Computed values

Crystal; Case; Functional; Remark; σ_n (direct multiphonon, 300 K, q = +1) [cm²]
cubic Y2O3; F_O center, N↑ − N↓ equivalent to 0 μB at q = +1 and 1 μB at q = 0; DD-r²SCAN + one-dimensional multiphonon theory with HSE06 coupling; "from an extrapolated curve; near or past the s-wave limit, so it only shows fast capture; such values missed their lab check badly, and real capture can be far faster"; 8e-13